Calculated properties

- MgLaCu₂Al [I4̄m2]: PBEsol (remark: without LO-TO splitting) ω_max(Γ) 297 1/cm